Simulation summary

formula	symmetry	system	functional	remark	energy of formation [eV per atom]	experiment
Re2CrMoO12	I4/mmm	-	r2SCAN	-	-1.73	-
ordered TlGaSe<sub>0.5</sub>Te<sub>1.5</sub>	Cmcm	-	PBE	-	-0.41	-
ordered Tl<sub>2</sub>CTe<sub>0.5</sub>S<sub>0.5</sub>	R3m	-	PBEsol	-	0.85	-
HgGeNAs	P3m1	-	PBE	-	0.42	-
Ti<sub>2</sub>VMoN<sub>2</sub>	Imm2	-	LDA	doubtful: it includes the strain energy of another functional's geometry	-1.26	-
AgAuS	Cmcm	-	PBEsol	-	0.05	-
CoIrCl6	C2	sheet, 1 layer	rev-vdW-DF2	-	-0.68	-
Ga<sub>2</sub>AlB<sub>2</sub>P<sub>5</sub>	R3m	-	PBE+D3(BJ)	doubtful: it includes the strain energy of another functional's geometry	-0.22	-
GaAlO<sub>3</sub>	R-3	-	PBEsol	doubtful: it includes the strain energy of another functional's geometry	-2.49	-
MnP-type VS	-	-	PBE	-	-0.91	VS (phase not stated): formation enthalpy -188 kJ/mol, or -0.974 eV/atom (298 K)
PdPtS<sub>2</sub>	I4<sub>1</sub>22	-	r2SCAN	-	-0.51	-
Ta<sub>3</sub>Nb<sub>2</sub>Si<sub>2</sub>C<sub>3</sub>	Imm2	-	PBEsol	-	-0.16	-
AsSbSTe<sub>2</sub>	C2/m	-	SevenNet-l3i5+D3(BJ) (machine-learned potential)	-	-0.14	-
ordered Al<sub>0.75</sub>In<sub>0.25</sub>N	Pmmm	-	PBE	doubtful: it includes the strain energy of another functional's geometry	-0.66	-
ordered Na<sub>0.5</sub>Li<sub>0.5</sub>TaO<sub>3</sub>	R3	-	PBEsol	-	-2.74	-
ordered Hf<sub>0.5</sub>Zr<sub>0.5</sub>SnS<sub>4</sub>	Pm	-	optB88-vdW	doubtful: it includes the strain energy of another functional's geometry	-1.09	-